Simulation summary

With SevenNet-l3i5 (machine-learned potential), we obtain for C3Nb2Ta (space group #187) (remark: without LO-TO splitting) a top optical phonon of 736 cm⁻¹. With MACE-MPA-0 (machine-learned potential), we obtain for SSe4Zn5 (space group #139) a volume of 18.8 Å³ per atom. Calculations on delafossite CuInO2 (space group R-3m) (+1.2% shear strain between [0001] and [1-100]) with HSE06 yield a mean distance to the nearest neighbour of 1.924 Å, a shortest distance from Cu to its first shell of neighbours of 1.838 Å and a longest distance from Cu to its first shell of neighbours of 1.838 Å. With r2SCAN, we obtain for InZn2 (space group C2/m) a density of states within about 0.2 eV of the Fermi level of 0.274 states/eV per atom.